Relaxed structures from a DFT study of interstitial Co in HfZrO4 (P21)

They can include metastable forms and reference structures, such as a clean host or a free molecule. Learned potentials proposed many of the starting structures, and made any amorphous part.

A periodic cell (CoHf16O64Zr16, charge -1), relaxed in DD-RSH-CAM:
97
Lattice="-0.0046 0 10.5321 10.0993 0 5.2652 -0.0023 10.1551 5.266" pbc="T T T"
O 2.198 0.682 1.893
Zr 1.196 2.536 2.411
O 3.005 3.035 3.301
O 5.256 1.22 3.842
O 0.161 1.283 3.825
O 0.137 6.43 3.82
O 0.205 3.837 4.074
O 7.886 0.713 4.543
O 2.79 5.781 4.521
O 2.866 0.708 4.563
Hf 3.886 2.5 5.075
Hf 1.163 0.039 5.408
Hf 1.175 5.048 5.6
O 2.207 3.273 5.99
O 7.209 3.26 5.958
O 2.176 8.319 5.975
O 9.939 1.235 6.439
O 4.83 6.327 6.446
O 4.875 1.234 6.458
O 4.873 3.793 6.67
O 7.218 5.838 7.123
O 2.167 0.736 7.186
O 7.239 0.728 7.165
O 2.182 5.814 7.213
Zr 6.239 2.524 7.702
Zr 6.22 7.589 7.724
Zr 1.184 2.52 7.76
Zr 1.164 7.627 7.754
Zr 8.914 0.002 8.041
Zr 8.922 5.048 8.012
Zr 3.877 5.054 8.064
Zr 3.858 10.138 8.075
O 2.885 3.246 8.597
O 7.911 3.247 8.608
O 2.847 8.33 8.615
O 7.879 8.367 8.609
O 0.151 1.275 9.096
O 5.218 1.254 9.087
O 5.208 6.321 9.074
O 0.142 6.364 9.096
O 0.191 3.815 9.307
O 5.245 3.792 9.299
O 0.159 8.902 9.322
O 5.184 8.842 9.365
O 2.84 0.749 9.802
O 7.898 0.739 9.811
O 2.833 5.789 9.775
O 7.895 5.834 9.787
Hf 3.892 2.509 10.336
Hf 8.916 2.523 10.339
Hf 8.91 7.605 10.339
Hf 3.818 7.551 10.387
Hf 6.259 5.051 10.667
Hf 6.215 10.104 10.693
Hf 1.161 5.045 10.758
O 2.217 3.28 11.21
O 7.278 3.273 11.246
O 7.249 8.347 11.249
O 2.191 8.472 11.216
O 4.876 1.238 11.715
O 9.914 1.296 11.725
O 4.95 6.326 11.668
O 9.893 6.347 11.753
O 4.908 3.747 11.88
O 9.931 3.8 11.976
O 4.869 8.848 11.988
O 9.92 8.874 11.955
O 2.365 6.122 12.261
O 7.227 0.728 12.431
O 7.243 5.787 12.439
Zr 1.165 7.723 12.933
Zr 6.234 2.509 12.987
Zr 6.225 7.573 12.992
Zr 8.889 0.007 13.332
Zr 3.938 4.969 13.268
Zr 8.908 5.072 13.344
Zr 3.855 10.144 13.319
Co 1.439 5.104 13.614
O 7.916 3.253 13.868
O 2.813 8.397 13.902
O 7.89 8.361 13.867
O 5.2 6.349 14.384
O 5.272 3.773 14.571
O 0.135 8.923 14.588
O 5.19 8.879 14.607
O 7.878 5.825 15.058
Hf 8.906 2.519 15.604
Hf 3.846 7.584 15.601
Hf 8.898 7.614 15.606
Hf 6.209 5.066 15.955
Hf 1.186 10.122 15.962
Hf 6.219 10.124 15.953
O 7.23 8.36 16.5
O 9.915 6.392 16.958
O 9.779 3.721 17.091
O 4.866 8.863 17.231
O 9.892 8.928 17.19

A periodic cell (CoHf16O64Zr16, charge -2, net moment 1 μB), relaxed in DD-RSH-CAM with forces of up to 0.16 eV/Å left:
97
Lattice="-0.0046 0 10.5321 10.0993 0 5.2652 -0.0023 10.1551 5.266" pbc="T T T"
O 2.209 0.661 1.903
Zr 1.21 2.604 2.419
O 3.043 3.013 3.299
O 5.254 1.2 3.838
O 0.156 1.308 3.83
O 0.172 6.434 3.834
O 0.148 3.836 4.12
O 7.874 0.703 4.542
O 2.791 5.79 4.51
O 2.856 0.717 4.567
Hf 3.887 2.494 5.074
Hf 1.145 0.08 5.404
Hf 1.166 5.053 5.567
O 7.181 3.243 5.94
O 2.204 3.279 5.973
O 2.185 8.324 5.984
O 9.938 1.232 6.443
O 4.831 6.316 6.44
O 4.869 1.214 6.451
O 4.867 3.784 6.662
O 7.221 5.824 7.128
O 7.242 0.726 7.164
O 2.161 0.766 7.191
O 2.18 5.816 7.198
Zr 6.243 2.519 7.694
Zr 6.217 7.569 7.744
Zr 1.178 2.545 7.767
Zr 1.157 7.624 7.757
Zr 8.926 0.019 8.035
Zr 8.972 5.046 8.005
Zr 3.865 5.043 8.056
Zr 3.844 10.107 8.099
O 2.9 3.228 8.577
O 7.895 3.25 8.606
O 2.833 8.298 8.642
O 7.875 8.371 8.611
O 5.22 1.241 9.078
O 0.151 1.282 9.098
O 5.193 6.297 9.066
O 0.118 6.395 9.079
O 0.191 3.826 9.32
O 5.25 3.78 9.291
O 0.155 8.928 9.322
O 5.163 8.811 9.405
O 2.847 0.738 9.799
O 7.892 0.732 9.808
O 2.827 5.729 9.771
O 7.9 5.849 9.774
Hf 3.902 2.491 10.326
Hf 8.901 2.521 10.344
Hf 8.919 7.61 10.336
Hf 3.74 7.475 10.454
Hf 6.277 5.042 10.647
Hf 6.201 10.076 10.692
Hf 1.181 4.995 10.861
O 2.198 3.19 11.166
O 7.268 3.271 11.248
O 2.181 8.555 11.221
O 7.262 8.345 11.254
O 4.882 1.224 11.708
O 9.903 1.318 11.736
O 5.006 6.311 11.654
O 9.897 6.352 11.74
O 4.896 3.735 11.87
O 9.937 3.818 11.989
O 4.875 8.824 12.026
O 9.923 8.875 11.954
O 2.504 6.312 12.172
O 7.23 0.731 12.43
O 7.264 5.777 12.434
Zr 1.175 7.755 12.915
Zr 6.224 2.502 12.991
Zr 6.24 7.553 12.999
Zr 8.886 0.015 13.339
Zr 3.924 4.947 13.254
Zr 3.847 10.142 13.312
Zr 8.924 5.077 13.353
Co 1.487 5.186 13.547
O 7.911 3.249 13.86
O 2.801 8.424 13.923
O 7.887 8.372 13.869
O 5.196 6.342 14.378
O 5.276 3.774 14.563
O 0.133 8.936 14.59
O 5.184 8.873 14.627
O 7.87 5.834 15.057
Hf 8.899 2.516 15.597
Hf 3.846 7.581 15.602
Hf 8.905 7.625 15.601
Hf 6.217 5.062 15.957
Hf 1.196 10.135 15.982
Hf 6.22 10.107 15.96
O 7.228 8.351 16.506
O 9.914 6.413 16.961
O 9.712 3.704 17.069
O 9.877 8.949 17.187
O 4.871 8.849 17.259

A periodic cell (CoHf16O64Zr16, charge +1), relaxed in DD-RSH-CAM with forces of up to 0.12 eV/Å left:
97
Lattice="-0.0046 0 10.5321 10.0993 0 5.2652 -0.0023 10.1551 5.266" pbc="T T T"
O 2.236 0.832 1.859
Zr 1.2 2.558 2.469
Zr 3.874 0.025 2.764
O 2.844 3.288 3.393
O 0.194 1.293 3.804
O 5.217 1.282 3.802
O 0.159 6.368 3.854
O 0.183 3.831 4.073
O 2.858 0.746 4.522
O 7.9 0.771 4.519
O 2.822 5.881 4.61
Hf 3.87 2.505 5.127
Hf 1.154 5.081 5.461
O 2.213 3.318 5.989
O 7.281 3.309 5.988
O 2.219 8.414 6.008
O 4.91 1.25 6.433
O 9.955 1.296 6.439
O 4.878 6.35 6.453
O 4.894 3.803 6.702
O 7.277 0.746 7.148
O 2.219 0.771 7.144
O 2.189 5.84 7.206
O 7.234 5.817 7.189
Zr 1.199 2.541 7.72
Zr 6.27 2.537 7.716
Zr 1.186 7.632 7.734
Zr 6.238 7.612 7.739
Zr 8.933 0.02 8.042
Zr 3.871 5.057 8.031
Zr 8.922 5.089 8.066
O 2.89 3.273 8.577
O 7.949 3.285 8.606
O 2.852 8.4 8.615
O 7.91 8.376 8.616
O 5.228 1.228 9.045
O 0.167 1.28 9.077
O 5.176 6.345 9.068
O 0.141 6.367 9.104
O 5.323 3.743 9.287
O 0.153 3.823 9.335
O 0.169 8.903 9.326
O 5.239 8.908 9.315
O 2.838 0.745 9.759
O 7.916 0.762 9.792
O 2.748 5.905 9.825
O 7.902 5.856 9.788
Hf 3.918 2.442 10.263
Hf 8.942 2.534 10.35
Hf 3.877 7.689 10.327
Hf 8.931 7.631 10.351
Hf 1.182 0.004 10.685
Hf 6.295 5.034 10.656
Hf 1.028 5.126 10.688
Hf 6.262 10.145 10.685
Hf 1.193 10.151 10.689
Co 3.645 4.855 11.131
O 2.321 3.43 11.183
O 7.291 3.301 11.251
O 2.225 8.401 11.267
O 7.263 8.373 11.25
O 4.832 6.295 11.623
O 4.913 1.265 11.682
O 9.954 1.282 11.702
O 9.915 6.368 11.736
O 4.896 8.85 11.943
O 4.912 3.817 12.025
O 9.939 3.821 11.966
O 9.943 8.906 11.954
O 7.261 0.762 12.423
O 7.228 5.832 12.42
O 2.11 5.838 12.511
Zr 6.245 2.53 12.998
Zr 1.191 7.624 13.014
Zr 6.261 7.607 12.998
Zr 8.924 0.002 13.303
Zr 8.895 5.084 13.316
Zr 3.865 10.119 13.287
Zr 3.822 5.075 13.531
O 7.89 3.305 13.886
O 2.862 8.362 13.899
O 7.891 8.384 13.878
O 5.225 6.366 14.384
O 0.172 8.906 14.602
O 5.229 8.888 14.595
O 5.2 3.813 14.664
O 7.888 5.853 15.063
Hf 8.911 2.524 15.609
Hf 8.903 7.644 15.618
Hf 3.885 7.652 15.657
Hf 6.258 10.138 15.945
Hf 6.245 5.08 15.979
O 7.251 8.375 16.521
O 9.858 6.38 17.004
O 9.965 3.822 17.217
O 4.887 8.89 17.223
O 9.94 8.901 17.216

A periodic cell (CoHf16O64Zr16, charge -1, net moment 2 μB), relaxed in DD-RSH-CAM with forces of up to 0.20 eV/Å left:
97
Lattice="-0.0046 0 10.5321 10.0993 0 5.2652 -0.0023 10.1551 5.266" pbc="T T T"
O 2.216 0.703 1.871
Zr 1.11 2.535 2.366
O 2.883 3.323 3.325
O 0.123 1.274 3.811
O 5.197 1.255 3.808
O 0.233 6.389 3.843
O 0.121 3.809 4.152
O 7.846 0.702 4.506
O 2.818 0.802 4.511
O 2.839 5.791 4.532
Hf 3.855 2.55 5.061
Hf 1.162 0.052 5.401
Hf 1.159 5.059 5.594
O 7.148 3.213 5.919
O 2.197 3.292 6.004
O 2.204 8.341 5.993
O 4.842 1.248 6.425
O 9.91 1.2 6.413
O 4.863 6.33 6.443
O 4.854 3.802 6.675
O 7.25 5.809 7.138
O 2.166 0.746 7.171
O 7.217 0.71 7.158
O 2.188 5.836 7.208
Zr 6.227 2.52 7.696
Zr 6.237 7.57 7.724
Zr 1.174 2.528 7.765
Zr 1.158 7.62 7.771
Zr 9.007 5.019 8.012
Zr 3.859 5.051 8.08
Zr 3.842 10.122 8.062
O 2.88 3.249 8.595
O 7.884 3.245 8.597
O 2.84 8.339 8.639
O 7.899 8.344 8.601
O 5.204 1.249 9.07
O 0.133 1.253 9.076
O 5.211 6.319 9.079
O 0.129 6.377 9.098
O 0.18 3.799 9.312
O 5.232 3.791 9.316
O 0.163 8.903 9.334
O 5.184 8.845 9.368
O 7.873 0.724 9.792
O 2.831 0.751 9.779
O 2.835 5.779 9.81
O 7.929 5.837 9.779
Hf 3.88 2.499 10.329
Hf 8.886 2.5 10.347
Hf 8.924 7.598 10.338
Hf 3.804 7.533 10.405
Hf 6.291 5.053 10.645
Hf 6.19 10.116 10.685
Hf 1.169 4.97 10.847
O 2.191 3.205 11.184
O 7.251 3.273 11.236
O 7.271 8.363 11.24
O 2.206 8.493 11.23
O 4.877 1.246 11.698
O 9.907 1.288 11.714
O 4.994 6.33 11.676
O 9.897 6.351 11.758
O 4.898 3.784 11.92
O 9.931 3.808 12
O 4.882 8.852 11.985
O 9.937 8.863 11.959
O 2.479 6.159 12.319
O 7.233 0.734 12.414
O 7.261 5.793 12.431
Zr 6.232 2.504 12.979
Zr 6.268 7.605 12.976
Zr 1.191 7.711 12.952
Zr 4.035 5.074 13.275
Zr 3.846 10.147 13.304
Zr 8.904 10.146 13.298
Zr 8.924 5.077 13.359
Co 1.559 4.946 13.641
O 7.893 3.265 13.856
O 7.913 8.35 13.875
O 2.826 8.409 13.922
O 5.244 6.355 14.359
O 5.248 3.808 14.56
O 0.147 8.9 14.589
O 5.205 8.87 14.604
O 7.889 5.817 15.077
Hf 8.873 2.492 15.565
Hf 3.852 7.591 15.621
Hf 8.924 7.6 15.622
Hf 6.214 10.114 15.949
Hf 6.238 5.049 15.984
Hf 1.191 10.117 15.962
O 7.246 8.357 16.506
O 9.651 3.66 17.046
O 9.943 6.379 16.998
O 4.877 8.861 17.233
O 9.911 8.914 17.196
Zr 8.884 10.14 18.581

A periodic cell (CoHf16O64Zr16, charge +4, net moment 1 μB), relaxed in HSE06 with forces of up to 0.19 eV/Å left:
97
Lattice="-0.0046 0 10.5321 10.0993 0 5.2652 -0.0023 10.1551 5.266" pbc="T T T"
Zr 1.143 2.532 2.511
Zr 3.872 0.016 2.685
O 2.76 3.216 3.476
O 0.176 1.267 3.815
O 5.163 1.26 3.776
O 0.222 6.33 3.829
O 0.117 3.799 4.093
O 2.787 0.647 4.383
O 2.738 5.962 4.698
Hf 3.715 2.306 5.183
Hf 1.086 5.081 5.498
O 7.354 3.272 6.045
O 2.23 3.393 6.032
O 2.224 8.444 6.016
O 4.956 1.196 6.404
O 9.931 1.269 6.466
O 4.85 6.326 6.455
O 2.316 0.856 6.961
O 7.299 0.637 7.079
O 5.11 3.807 7.096
O 7.295 5.897 7.18
O 2.121 5.796 7.279
Zr 6.412 2.364 7.712
Zr 1.171 2.533 7.689
Zr 1.176 7.607 7.71
Zr 6.223 7.619 7.711
Zr 3.846 5.03 8.047
Zr 8.93 5.102 8.079
O 2.812 3.176 8.618
O 2.864 8.34 8.571
O 7.91 8.387 8.607
O 7.754 3.449 8.753
O 5.197 6.35 9.039
O 0.184 1.247 9.069
O 5.152 1.346 9.059
O 0.157 6.349 9.131
O 5.242 8.916 9.229
O 0.133 3.794 9.33
O 0.162 8.872 9.291
O 2.771 0.552 9.61
O 7.836 0.853 9.669
O 7.961 5.889 9.796
O 4.709 4.036 9.922
O 2.792 5.828 9.914
Hf 3.662 2.177 10.322
Hf 8.938 7.644 10.323
Hf 3.897 7.728 10.274
Hf 8.891 2.538 10.384
Hf 6.279 10.091 10.613
Hf 6.267 0.021 10.66
Hf 0.954 5.103 10.656
Hf 6.407 5.065 10.683
Hf 1.144 10.103 10.673
O 2.387 3.554 11.208
Co 3.646 4.877 11.204
O 7.24 8.31 11.219
O 2.219 8.367 11.244
O 7.195 3.294 11.279
O 4.791 6.25 11.537
O 9.923 1.247 11.684
O 4.929 1.298 11.68
O 9.869 6.362 11.755
O 4.891 8.804 11.867
O 9.921 8.889 11.893
O 9.865 3.797 11.967
O 2.347 1.022 12.139
O 4.824 3.951 12.339
O 7.271 0.798 12.383
O 2.385 5.672 12.397
O 7.182 5.818 12.442
Zr 6.225 2.512 13.034
Zr 1.224 7.631 13.012
Zr 6.263 7.619 13.02
Zr 3.899 10.1 13.2
Zr 8.955 10.118 13.299
Zr 8.867 5.092 13.351
Zr 3.813 4.993 13.844
O 2.931 8.287 13.827
O 7.827 3.327 13.928
O 7.915 8.336 13.872
O 5.249 6.35 14.427
O 0.219 8.865 14.525
O 5.269 8.937 14.525
O 7.895 0.763 15.005
O 5.051 3.754 14.988
O 7.91 5.818 15.114
Hf 8.909 2.486 15.585
Hf 8.895 7.615 15.638
Hf 3.905 7.689 15.646
Hf 1.107 10.112 15.931
Hf 6.272 5.029 16.096
O 7.275 8.444 16.501
O 9.945 6.368 17.045
O 4.883 8.906 17.149
O 9.983 3.81 17.228
O 9.956 8.873 17.193
Zr 8.912 10.141 18.532

A periodic cell (CoHf16O64Zr16, charge +2, net moment 3 μB), relaxed in HSE06 with forces of up to 0.10 eV/Å left:
97
Lattice="-0.0046 0 10.5321 10.0993 0 5.2652 -0.0023 10.1551 5.266" pbc="T T T"
O 2.237 0.839 1.818
Zr 1.181 2.558 2.482
Zr 3.868 0.032 2.76
O 2.837 3.263 3.41
O 0.188 1.28 3.828
O 5.215 1.275 3.827
O 0.204 6.342 3.848
O 0.152 3.81 4.063
O 2.851 0.716 4.516
O 7.911 0.75 4.519
O 2.817 5.869 4.644
Hf 3.834 2.473 5.156
Hf 1.127 5.08 5.465
O 2.193 3.312 5.992
O 7.279 3.268 6.004
O 2.19 8.376 5.989
O 4.89 1.224 6.439
O 9.918 1.28 6.474
O 4.847 6.334 6.471
O 4.936 3.773 6.834
O 2.198 0.744 7.13
O 7.255 0.718 7.144
O 2.138 5.799 7.217
O 7.229 5.825 7.214
Zr 1.164 2.533 7.711
Zr 6.3 2.463 7.712
Zr 1.186 7.617 7.727
Zr 6.218 7.62 7.737
Zr 3.848 5.056 8.025
Zr 8.938 -0.001 8.053
Zr 8.917 5.099 8.082
O 2.836 3.202 8.584
O 7.921 8.349 8.604
O 2.863 8.387 8.59
O 7.832 3.349 8.679
O 0.179 1.261 9.104
O 5.197 1.276 9.061
O 0.14 6.364 9.124
O 5.174 6.364 9.077
O 0.153 3.806 9.325
O 0.173 8.892 9.305
O 5.252 8.914 9.28
O 4.973 3.901 9.62
O 2.823 0.602 9.735
O 7.889 0.775 9.769
O 2.726 5.899 9.775
O 7.935 5.855 9.821
Hf 3.774 2.292 10.292
Hf 8.935 7.638 10.347
Hf 3.891 7.708 10.307
Hf 8.923 2.534 10.367
Hf 0.977 5.119 10.68
Hf 6.35 5.053 10.727
Hf 1.169 10.14 10.685
Hf 6.254 10.14 10.661
Co 3.632 4.838 11.063
O 2.261 3.374 11.205
O 2.206 8.368 11.244
O 7.25 8.356 11.236
O 7.252 3.283 11.269
O 4.892 1.281 11.71
O 9.91 1.261 11.712
O 4.843 6.332 11.662
O 9.891 6.362 11.747
O 4.881 8.856 11.895
O 9.922 8.895 11.928
O 9.896 3.811 11.95
O 4.941 3.884 12.2
O 7.241 0.734 12.427
O 2.227 5.735 12.408
O 7.22 5.829 12.47
Zr 6.244 2.525 13.043
Zr 1.207 7.612 12.993
Zr 6.238 7.625 12.997
Zr 3.865 10.104 13.249
Zr 8.896 5.09 13.337
Zr 3.86 5.067 13.622
O 2.91 8.275 13.847
O 7.888 3.298 13.905
O 7.909 8.353 13.874
O 5.263 6.363 14.433
O 0.2 8.878 14.561
O 5.245 8.908 14.557
O 5.168 3.798 14.781
O 7.917 5.814 15.116
Hf 8.91 2.512 15.613
Hf 8.894 7.641 15.622
Hf 3.889 7.663 15.655
Hf 6.256 5.07 16.028
Hf 1.124 10.129 15.963
Hf 6.248 10.151 15.953
O 7.233 8.377 16.505
O 9.878 6.374 17.036
O 9.924 3.816 17.216
O 4.861 8.897 17.189
O 9.934 8.882 17.196
Zr 8.918 10.143 18.564

A periodic cell (CoHf16O64Zr16, charge +1, net moment 2 μB), relaxed in HSE06 with forces of up to 0.13 eV/Å left:
97
Lattice="-0.0046 0 10.5321 10.0993 0 5.2652 -0.0023 10.1551 5.266" pbc="T T T"
O 2.205 0.787 1.869
Zr 1.181 2.557 2.471
Zr 3.866 0.029 2.777
O 2.855 3.259 3.387
O 0.183 1.275 3.835
O 5.221 1.271 3.843
O 0.195 6.345 3.841
O 0.166 3.812 4.056
O 2.854 0.727 4.54
O 7.906 0.749 4.534
O 2.831 5.856 4.612
Hf 3.849 2.498 5.142
Hf 6.242 -0.001 5.42
Hf 1.147 5.081 5.448
O 2.187 3.296 5.982
O 7.257 3.268 6.004
O 2.188 8.367 5.983
O 4.876 1.25 6.459
O 9.91 1.278 6.476
O 4.85 6.342 6.477
O 4.903 3.792 6.784
O 2.183 0.735 7.156
O 7.239 0.736 7.17
O 2.152 5.801 7.189
O 7.225 5.818 7.212
Zr 1.162 2.535 7.718
Zr 6.261 2.508 7.737
Zr 1.192 7.614 7.736
Zr 6.221 7.623 7.739
Zr 3.847 5.069 8.048
Zr 8.925 0.001 8.061
Zr 8.917 5.096 8.074
O 2.842 3.227 8.586
O 7.922 8.345 8.608
O 2.867 8.397 8.592
O 7.867 3.321 8.657
O 0.174 1.265 9.112
O 5.204 1.259 9.076
O 0.127 6.359 9.106
O 5.186 6.356 9.087
O 0.156 3.806 9.315
O 0.174 8.889 9.318
O 5.248 8.905 9.302
O 5.086 3.846 9.506
O 2.702 5.953 9.727
O 2.83 0.643 9.767
O 7.894 0.761 9.795
O 7.924 5.846 9.822
Hf 3.806 2.365 10.303
Hf 3.885 7.673 10.32
Hf 8.928 2.534 10.363
Hf 8.931 7.629 10.354
Hf 1.029 5.099 10.669
Hf 6.313 5.054 10.728
Hf 1.17 10.143 10.691
Co 3.586 4.839 11.086
O 2.194 3.298 11.208
O 2.206 8.371 11.246
O 7.257 8.375 11.244
O 7.268 3.281 11.266
O 4.881 1.277 11.717
O 9.909 1.264 11.723
O 4.885 6.363 11.687
O 9.905 6.36 11.735
O 9.906 3.812 11.945
O 4.878 8.879 11.917
O 9.926 8.892 11.944
O 4.968 3.858 12.139
O 7.233 0.72 12.44
O 2.209 5.751 12.41
O 7.237 5.837 12.464
Zr 6.247 2.519 13.036
Zr 1.201 7.608 12.985
Zr 6.229 7.625 12.995
Zr 8.9 5.085 13.327
Zr 3.858 10.115 13.276
Zr 3.881 5.059 13.537
O 7.897 3.288 13.901
O 2.893 8.294 13.857
O 7.908 8.354 13.879
O 5.262 6.359 14.426
O 0.191 8.883 14.577
O 5.235 8.897 14.573
O 5.197 3.796 14.733
O 7.911 5.809 15.111
Hf 8.907 2.525 15.624
Hf 3.879 7.644 15.648
Hf 8.898 7.63 15.622
Hf 6.244 5.075 16.014
Hf 1.138 10.14 15.972
Hf 6.236 10.147 15.961
O 7.229 8.364 16.506
O 9.89 6.365 17.015
O 9.903 3.816 17.212
O 4.861 8.895 17.202
O 9.929 8.882 17.206
Zr 8.918 10.145 18.578

A periodic cell (CoHf16O64Zr16, charge -3), relaxed in HSE06 with forces of up to 0.16 eV/Å left:
97
Lattice="-0.0046 0 10.5321 10.0993 0 5.2652 -0.0023 10.1551 5.266" pbc="T T T"
O 2.176 0.652 1.941
Zr 1.207 2.732 2.53
O 3.11 2.975 3.264
O 5.279 1.207 3.871
O 0.174 1.308 3.865
O 0.154 6.421 3.851
O 2.864 5.815 4.531
O 2.878 0.702 4.583
O 7.903 0.681 4.571
Hf 3.915 2.494 5.075
Hf 1.139 0.088 5.412
Hf 1.147 4.991 5.426
O 2.168 3.216 5.905
O 7.168 3.213 5.921
O 2.188 8.342 5.962
O 4.846 6.333 6.45
O 4.849 1.213 6.47
O 9.908 1.269 6.488
O 4.838 3.787 6.629
O 2.141 0.745 7.215
O 7.216 0.689 7.189
O 2.171 5.789 7.151
O 7.222 5.781 7.156
Zr 6.222 2.525 7.698
Zr 1.172 7.599 7.715
Zr 6.223 7.572 7.749
Zr 1.159 2.559 7.76
Zr 8.947 0.031 8.036
Zr 3.848 5.063 8.025
Zr 9.015 5.053 8.037
Zr 3.834 10.124 8.101
O 2.899 3.203 8.559
O 7.85 3.21 8.598
O 2.861 8.264 8.614
O 7.899 8.356 8.595
O 0.173 1.297 9.137
O 5.227 1.25 9.114
O 5.196 6.304 9.073
O 0.151 6.399 9.096
O 0.204 3.836 9.32
O 5.232 3.788 9.276
O 0.181 8.931 9.297
O 10.055 3.749 9.43
O 5.184 8.816 9.386
O 2.823 5.702 9.727
O 2.857 0.732 9.828
O 7.897 0.663 9.82
O 7.895 5.847 9.78
Hf 3.883 2.515 10.335
Hf 8.937 7.619 10.341
Hf 8.831 2.467 10.395
Hf 3.732 7.468 10.439
Hf 6.26 5.056 10.634
Hf 1.184 0.023 10.742
Hf 6.205 10.077 10.702
Hf 1.185 5.036 10.896
O 2.173 3.209 11.207
O 7.2 3.25 11.242
O 7.254 8.322 11.234
O 2.175 8.562 11.183
O 4.854 1.24 11.739
O 5.016 6.324 11.655
O 9.886 6.344 11.733
O 9.879 1.297 11.783
O 4.863 3.757 11.85
O 9.915 8.882 11.932
O 9.901 3.793 11.981
O 2.545 6.32 12.049
O 4.867 8.834 12.005
O 7.221 0.719 12.439
O 7.256 5.744 12.443
Zr 1.193 7.726 12.909
Zr 6.202 2.523 12.998
Zr 6.244 7.564 12.991
Zr 3.905 4.969 13.266
Zr 8.952 5.087 13.341
Zr 3.848 10.148 13.321
Zr 8.906 0.018 13.352
Co 1.626 5.41 13.565
O 7.933 3.214 13.846
O 7.922 8.332 13.84
O 2.848 8.401 13.902
O 5.24 6.352 14.386
O 5.303 3.786 14.55
O 0.16 8.946 14.589
O 5.215 8.882 14.61
O 7.901 5.805 15.072
Hf 8.908 2.531 15.605
Hf 3.859 7.604 15.605
Hf 8.915 7.647 15.592
Hf 6.231 5.079 15.958
Hf 6.197 10.113 15.98
O 7.201 8.316 16.487
O 9.88 6.421 16.965
O 9.718 3.753 17.081
O 4.865 8.863 17.247
O 9.842 8.945 17.153

A periodic cell (CoHf16O64Zr16, charge +1, net moment 2 μB), relaxed in HSE06:
97
Lattice="-0.0046 0 10.5321 10.0993 0 5.2652 -0.0023 10.1551 5.266" pbc="T T T"
O 2.186 0.711 1.939
Zr 1.196 2.535 2.498
O 2.89 3.267 3.347
O 0.168 1.26 3.802
O 5.235 1.272 3.854
O 0.177 6.348 3.852
O 0.196 3.807 4.046
O 7.881 0.747 4.538
O 2.858 0.75 4.548
O 2.855 5.832 4.541
Hf 3.9 2.54 5.083
Hf 1.164 5.106 5.409
O 2.209 3.31 5.927
O 7.225 3.3 5.975
O 2.203 8.291 6.012
O 9.968 1.275 6.392
O 4.871 1.275 6.479
O 4.848 6.348 6.481
O 4.853 3.807 6.687
O 2.182 0.722 7.149
O 7.246 0.754 7.16
O 2.154 5.765 7.197
O 7.218 5.803 7.189
Zr 1.158 2.527 7.53
Zr 6.229 2.552 7.723
Zr 6.219 7.613 7.746
Zr 1.184 7.587 7.771
Zr 8.92 5.081 8.048
Zr 3.862 0.021 8.067
Zr 3.847 5.076 8.07
Zr 3.87 10.153 8.072
O 2.849 3.209 8.641
O 7.931 3.262 8.581
O 2.864 8.35 8.626
O 7.909 8.341 8.615
O 0.132 1.281 9.017
O 5.243 1.281 9.126
O 0.166 6.344 9.137
O 5.215 6.346 9.12
O 5.261 3.831 9.313
O 0.17 8.875 9.326
O 5.228 8.886 9.334
O 0.174 3.82 9.361
O 7.902 0.726 9.8
O 2.837 5.83 9.809
O 7.913 5.812 9.814
O 2.85 0.748 9.865
Co 1.507 2.338 9.955
Hf 8.898 2.539 10.321
Hf 4.03 2.56 10.402
Hf 3.87 7.61 10.367
Hf 8.901 7.6 10.365
Hf 1.161 5.141 10.739
Hf 6.244 5.094 10.71
Hf 1.186 10.12 10.663
Hf 6.214 10.148 10.702
O 7.23 3.264 11.221
O 2.182 8.341 11.245
O 2.34 3.414 11.336
O 7.237 8.362 11.251
O 9.923 1.262 11.65
O 4.864 6.35 11.741
O 9.91 6.354 11.746
O 4.892 1.267 11.754
O 9.878 3.822 11.893
O 4.92 3.817 11.959
O 4.856 8.893 11.959
O 9.928 8.868 11.972
O 7.241 0.732 12.44
O 7.236 5.815 12.449
O 2.174 5.858 12.464
Zr 6.25 2.54 13.012
Zr 1.175 7.644 13.016
Zr 6.221 7.627 13.003
Zr 3.854 5.08 13.323
Zr 8.912 5.088 13.33
Zr 8.903 10.151 13.316
O 7.925 3.28 13.866
O 2.844 8.396 13.909
O 7.908 8.351 13.88
O 5.218 6.354 14.381
O 5.241 3.82 14.593
O 0.157 8.877 14.606
O 5.229 8.899 14.586
O 7.889 5.825 15.081
Hf 8.842 2.523 15.621
Hf 3.887 7.611 15.622
Hf 8.901 7.618 15.629
Hf 6.209 5.095 15.972
Hf 1.191 10.017 16.016
Hf 6.24 10.136 15.97
O 7.232 8.352 16.516
O 9.891 6.365 17.02
O 9.956 3.809 17.22
O 4.864 8.884 17.214
O 9.916 8.891 17.215
Zr 8.9 10.14 18.576
